First-principles data

At the rev-vdW-DF2 level, the band of the antisymmetric deformation of SiH3 bonded to Si (2 modes per cell) at the reacting site after the step SiH4(g) → SiH3* + H* (at two neighbouring top atoms (bare Si and bare Si)) on otherwise H-covered Si(111) (1.2 nm² cell) (remark: the product may have lower forms) shows a harmonic wavenumber (intensity-weighted mean) of 905 cm-1.
At the LDA level, polar orthorhombic (Pca21) HfO2 with La on 6.25% of the cation sites and Ta on 6.25% of the cation sites ((001) film at -2% biaxial strain, one quasi-random Hf28La2Ta2O64 cell, single domain, axis 1 the long one and 3 along the polarization as counted from fluorite) (remark: not checked against measurements) shows a piezoelectric constant e33 of -1.11 C/m², a piezoelectric constant e31 of -0.81 C/m², a piezoelectric constant e32 of -1.27 C/m², a piezoelectric constant e15 of 0.04 C/m² and a piezoelectric constant e24 of 0.95 C/m².
According to r2SCAN+rVV10, the reaction SiMe3Cl → C3H8ClSi* + H* (by C-H scission; SiMe3Cl = chlorotrimethylsilane) on bare Ru(0001) (1.01 nm² cell) (remark: not checked against measurements) has a reaction energy (from the separated reactants to the adsorbed products, with the surface annealed) of -1.57 eV.
At the TASK level, vacant N site near the junction of Si2N2O with the (001) surface of Si (d = 3.2 Å from interface 2 into a-Si2N2O, local coordination 3 × Si) (remark: one site in one model; the same calculation in HSE06 missed its lab check) shows an effective correlation energy U (charge 0) of -0.57 eV.